First-principles data

At the r2SCAN+rVV10 shifted to the HSE06 gap level, Ba3In2P4 (Pnnm) shows a refractive index at 589 nm (along a) of 3.14, a refractive index at 589 nm (along b) of 3.39 and a refractive index at 589 nm (along c) of 3.65.

According to r2SCAN+rVV10 shifted to the HSE06 gap, SmB6O8[B(OH)3](OH)5 (P-1) has a refractive index at 589 nm (at 32° from b) of 1.55, a refractive index at 589 nm (at 24° from c) of 1.59 and a refractive index at 589 nm (at 38° from a) of 1.60.

At the r2SCAN+rVV10 shifted to the HSE06 gap level, RbLaPo2 (R-3m) shows a refractive index at 589 nm (across c) of 3.05 and a refractive index at 589 nm (along c) of 2.71.

At the r2SCAN+rVV10 shifted to the HSE06 gap level, SeS (C2) shows a refractive index at 589 nm (at 14° from a) of 2.53, a refractive index at 589 nm (along b) of 2.76 and a refractive index at 589 nm (at 14° from c) of 3.39.

At the r2SCAN+rVV10 shifted to the HSE06 gap level, Rb2Pm2HfTe6 (C2/m) shows a refractive index at 589 nm (perpendicular to the ab plane) of 2.71, a refractive index at 589 nm (along a) of 3.54 and a refractive index at 589 nm (along b) of 3.64.

According to r2SCAN shifted to the HSE06 gap, Sr3Al3N5 (P-1) has a refractive index at 589 nm (at 23° from b) of 2.20, a refractive index at 589 nm (at 19° from a) of 2.23 and a refractive index at 589 nm (at 40° from c) of 2.26.

According to r2SCAN+rVV10 shifted to the HSE06 gap, C12H15ClN4O3 (P-1) has a refractive index at 589 nm (at 7° from a) of 1.57, a refractive index at 589 nm (at 28° from b) of 1.94 and a refractive index at 589 nm (at 23° from c) of 2.69.

According to r2SCAN+U+rVV10 shifted to the HSE06 gap, Sn2VF8 (C2/m) has a refractive index at 589 nm (at 35° from c) of 1.78, a refractive index at 589 nm (at 15° from a) of 1.84 and a refractive index at 589 nm (along b) of 1.85.

According to r2SCAN+rVV10 shifted to the HSE06 gap, SrYMnSe4 (P21/m) has a refractive index at 589 nm (along b) of 1.07, a refractive index at 589 nm (perpendicular to the ab plane) of 2.81 and a refractive index at 589 nm (along a) of 3.10.

At the r2SCAN shifted to the HSE06 gap level, Rb3SeF7 (P4/mbm) shows a refractive index at 589 nm (across c) of 1.59 and a refractive index at 589 nm (along c) of 1.60.

At the r2SCAN+U shifted to the HSE06 gap level, Ba4U3O10 (C2) shows a refractive index at 589 nm (nearly perpendicular to the ab plane) of 2.26, a refractive index at 589 nm (along b) of 2.27 and a refractive index at 589 nm (at 7° from a) of 2.38.

According to r2SCAN shifted to the HSE06 gap, CuP2TeO8 (P2_1/m) has a refractive index at 589 nm (at 34° from a) of 1.71, a refractive index at 589 nm (at 47° from c) of 1.87 and a refractive index at 589 nm (at 4° from b) of 1.90.

According to r2SCAN shifted to the HSE06 gap + SOC, Bi3SbSe6 (P2_1/m) has a refractive index at 589 nm (along c) of 4.62, a refractive index at 589 nm (along b) of 4.94 and a refractive index at 589 nm (perpendicular to the bc plane) of 5.21.

According to r2SCAN+rVV10 shifted to the HSE06 gap, InCl2F (Immm) has a refractive index at 589 nm (along a) of 1.85, a refractive index at 589 nm (along b) of 1.66 and a refractive index at 589 nm (along c) of 1.81.

According to r2SCAN+rVV10 shifted to the HSE06 gap, C30H22Cl4CuN8O4 (P-1) has a refractive index at 589 nm (at 36° from a) of 1.65, a refractive index at 589 nm (at 24° from c) of 1.90 and a refractive index at 589 nm (at 60° from a) of 2.39.

According to r2SCAN+rVV10 shifted to the HSE06 gap, RhTe2Br (C2/m) has a refractive index at 589 nm (at 27° from a) of 3.35, a refractive index at 589 nm (along b) of 4.62 and a refractive index at 589 nm (at 13° from c) of 5.52.

According to r2SCAN shifted to the HSE06 gap, PbZrO3 (P2_1/c) has a refractive index at 589 nm (nearly perpendicular to the ab plane) of 2.28, a refractive index at 589 nm (along b) of 2.38 and a refractive index at 589 nm (at 5° from a) of 2.39. When PbZrO3 (Pbam) is measured, the refractive index is 2.16 (at 589 nm, least principal value).

At the r2SCAN+rVV10 shifted to the HSE06 gap level, Cs2BeTe2 (Ibam) shows a refractive index at 589 nm (along a) of 2.22, a refractive index at 589 nm (along b) of 2.24 and a refractive index at 589 nm (along c) of 2.34.

According to r2SCAN+rVV10 shifted to the HSE06 gap, C15H10N2O2S (Cc) has a refractive index at 589 nm (at 23° from a) of 1.73, a refractive index at 589 nm (along b) of 1.84 and a refractive index at 589 nm (at 43° from c) of 2.03.

According to r2SCAN shifted to the HSE06 gap, Na3Li2TcO6 (C2/m) has a refractive index at 589 nm (nearly perpendicular to the ab plane) of 2.48, a refractive index at 589 nm (along b) of 2.61 and a refractive index at 589 nm (at 9° from a) of 2.63.

According to r2SCAN+rVV10 shifted to the HSE06 gap, C14H14CoN2O8 (P-1) has a refractive index at 589 nm (at 25° from b) of 1.56, a refractive index at 589 nm (at 33° from a) of 1.86 and a refractive index at 589 nm (at 22° from c) of 2.43.

According to r2SCAN+U shifted to the HSE06 gap, Na2CrH2F8 (C2/m) has a refractive index at 589 nm (at 28° from c) of 1.46, a refractive index at 589 nm (along b) of 1.53 and a refractive index at 589 nm (at 53° from a) of 1.53.

At the r2SCAN+U shifted to the HSE06 gap level, NaMgMnCl6 (C2/c) shows a refractive index at 589 nm (at 35° from a) of 1.64, a refractive index at 589 nm (at 37° from c) of 1.96 and a refractive index at 589 nm (along b) of 2.06.

At the r2SCAN shifted to the HSE06 gap level, SrMgGe2O6 (C2/c) shows a refractive index at 589 nm (at 10° from a) of 1.67, a refractive index at 589 nm (along b) of 1.69 and a refractive index at 589 nm (at 10° from c) of 1.71.

At the r2SCAN+rVV10 shifted to the HSE06 gap level, Rb2CdPH (P2_1/m) shows a refractive index at 589 nm (nearly perpendicular to the ab plane) of 2.38, a refractive index at 589 nm (at 4° from a) of 2.48 and a refractive index at 589 nm (along b) of 3.00.

According to r2SCAN+U shifted to the HSE06 gap, ZnCr2O(PO4)2 (Pnma) has a refractive index at 589 nm (along a) of 1.87, a refractive index at 589 nm (along b) of 1.87 and a refractive index at 589 nm (along c) of 1.81.

At the r2SCAN+rVV10 shifted to the HSE06 gap level, Tl2GeO3 (Cmc2_1) shows a refractive index at 589 nm (along a) of 2.40, a refractive index at 589 nm (along b) of 2.37 and a refractive index at 589 nm (along c) of 2.41.

At the r2SCAN shifted to the HSE06 gap level, KNp(AsO4)2 (C2/m) shows a refractive index at 589 nm (at 34° from a) of 1.81, a refractive index at 589 nm (along b) of 1.82 and a refractive index at 589 nm (at 35° from c) of 1.90.

According to r2SCAN+rVV10 shifted to the HSE06 gap, Rb4Au2SbP (Amm2) has a refractive index at 589 nm (along a) of 3.43, a refractive index at 589 nm (along b) of 2.81 and a refractive index at 589 nm (along c) of 3.48.

According to r2SCAN+rVV10 shifted to the HSE06 gap, BaWS4 (I4_1/a) has a refractive index at 589 nm (across c) of 2.81 and a refractive index at 589 nm (along c) of 2.84.

At the r2SCAN+rVV10 shifted to the HSE06 gap level, Cs4CaBr6 (R-3c) shows a refractive index at 589 nm (across c) of 1.70 and a refractive index at 589 nm (along c) of 1.71.

According to r2SCAN shifted to the HSE06 gap, SrPdF6 (R-3m) has a refractive index at 589 nm (across c) of 1.73 and a refractive index at 589 nm (along c) of 1.84.